DFT results

Crystal & Symmetry & Method & Remark & Highest zone-center phonon frequency [cm⁻¹] \\
\hline
rhombohedral AuAlSe$_2$ & R$\bar{3}$m & PBEsol & without LO-TO splitting & 371 \\